| Crystal | System | Theory | Remark | Eth (thermochemical, 0 K) [eV] |
|---|---|---|---|---|
| gas-phase dissociative ionization e⁻ + CoCp(vtms) → Co(vtms)⁺ (rearranged) + Cp + 2 e⁻ | vtms: vinyltrimethylsilane | B2GP-PLYP-D3(BJ)//ωB97X-D3(BJ) | not checked against measurements; spin-contaminated | 9.10 |
| gas-phase dissociative electron attachment e⁻ + La(NH2)(OEt)2 → La(NH2)(OEt) + OEt⁻ | - | ωB97M-V//ωB97X-D3(BJ) | not checked against measurements | 3.16 |
| the gas-phase dissociative ionization e⁻ + TeH(NiPr2) → Te(NiPr2)⁺ + H + 2 e⁻ | - | r2SCAN-D4//ωB97X-D3(BJ) | not checked against measurements; a ground state's spin is unsure | 9.36 |
| gas-phase dissociative ionization e⁻ + LaCp2(SiH3) → LaCp2⁺ + SiH3 + 2 e⁻ | - | r2SCAN-D4//ωB97X-D3(BJ) | not checked against measurements | 7.09 |
| gas-phase dissociative electron ionization of SbCl3(thf) with loss of Cl⁺, leaving neutral SbCl2(thf) and 2 outgoing electrons | thf: tetrahydrofuran | CCSD(T)//ωB97X-D3(BJ) | not checked against measurements | 16.34 |
| electron-induced charge-separating dissociation of the isolated CuCl(THF) complex into CuCl⁻ and THF⁺, with the electron scattered | thf: tetrahydrofuran | CCSD(T)//ωB97X-D3(BJ) | not checked against measurements | 9.76 |
| the gas-phase ion-pair formation e⁻ + Hf(NHMe)(NMe2)3 → Hf(NHMe)(NMe2)2⁺ + NMe2⁻ + e⁻ | - | ωB97M-V//ωB97X-D3(BJ) | not checked against measurements | 8.95 |
| the gas-phase dissociative ionization e⁻ + WCl5(OtBu) → WCl5 + OtBu⁺ (rearranged) + 2 e⁻ | - | PBE0-D3(BJ)//ωB97X-D3(BJ) | not checked against measurements | 8.84 |
| gas-phase dissociative ionization e⁻ + Sc(iPr)Cl2 → ScCl2⁺ + iPr + 2 e⁻ | - | B2GP-PLYP-D3(BJ)//ωB97X-D3(BJ) | not checked against measurements | 9.85 |
| gas-phase dissociative ionization e⁻ + BMe2(SiMe3) → BMe2 + SiMe3⁺ + 2 e⁻ | - | PBE0-D3(BJ)//ωB97X-D3(BJ) | not checked against measurements | 9.71 |
| the gas-phase dissociative electron attachment e⁻ + Hf(CF3)(NMe2)3 → Hf(NMe2)3⁻ + CF3 | - | r2SCAN-D4//ωB97X-D3(BJ) | not checked against measurements | 3.45 |
| dissociative electron ionisation of isolated Cr(CO)4(PH3) (products: Cr(CO)3(PH3), CO⁺, 2 e⁻) | - | B2GP-PLYP-D3(BJ)//ωB97X-D3(BJ) | not checked against measurements | 15.92 |
| gas-phase dissociative electron attachment e⁻ + Mn(iPr-amd)2 → Mn(iPr-amd) + iPr-amd⁻ | iPr-amd: N,N'-diisopropylacetamidinato | ωB97M-V//ωB97X-D3(BJ) | not checked against measurements | 2.31 |
| the gas-phase dissociative ionization e⁻ + Al(OH)(Me-amd)2 → Al(OH)(Me-amd) + Me-amd⁺ (rearranged) + 2 e⁻ | Me-amd: N,N'-dimethylacetamidinato | B2GP-PLYP-D3(BJ)//ωB97X-D3(BJ) | not checked against measurements | 12.95 |
| gas-phase dissociative ionization e⁻ + Cu(acac)(NMe3) → Cu(acac) + NMe3⁺ + 2 e⁻ | acac: acetylacetonato | B2GP-PLYP-D3(BJ)//ωB97X-D3(BJ) | not checked against measurements | 9.09 |
| gas-phase dissociative electron attachment e⁻ + AlMe2(dmp) → AlMe2 + dmp⁻ | dmp: 3-dimethylaminopropyl | CCSD(T)//ωB97X-D3(BJ) | not checked against measurements | 4.40 |
| gas-phase dissociative electron attachment e⁻ + Co(CO)2(NO)(py) → Co(CO)(NO)(py)⁻ + CO | py: pyridine | r2SCAN-D4//ωB97X-D3(BJ) | not checked against measurements; the double hybrid and the other functionals disagree | 0.34 |
| Cl⁻ formation from gaseous GaCl2(NiPr2) by electron-induced ion-pair dissociation, leaving GaCl(NiPr2)⁺ | - | PBE0-D3(BJ)//ωB97X-D3(BJ) | not checked against measurements | 7.24 |
| gas-phase dissociative electron attachment e⁻ + BMe2(CH2Ph) → BMe2⁻ + CH2Ph | - | PBE0-D3(BJ)//ωB97X-D3(BJ) | not checked against measurements | 3.86 |
| the gas-phase dissociative electron attachment e⁻ + Se(tBu)2 → Se(tBu)⁻ + tBu | - | B2GP-PLYP-D3(BJ)//ωB97X-D3(BJ) | not checked against measurements | 0.50 |
| the gas-phase dissociative ionization e⁻ + BCl2(OtBu) → BCl(OtBu)⁺ + Cl + 2 e⁻ | - | CCSD(T)//ωB97X-D3(BJ) | not checked against measurements | 11.14 |
| the gas-phase dissociative electron attachment e⁻ + Mo(CO)5(SMe2) → Mo(CO)5⁻ + Me2S | - | r2SCAN-D4//ωB97X-D3(BJ) | not checked against measurements | -0.76 |
| gas-phase dissociative ionization e⁻ + Cu(hfac)2 → Cu(hfac) + hfac⁺ (rearranged) + 2 e⁻ | hfac: hexafluoroacetylacetonato | ωB97M-V//ωB97X-D3(BJ) | not checked against measurements | 13.14 |
| the gas-phase dissociative ionization e⁻ + Se(NHMe)(NEtMe) → Se(NHMe) + NEtMe⁺ (rearranged) + 2 e⁻ | - | CCSD(T)//ωB97X-D3(BJ) | not checked against measurements | 7.17 |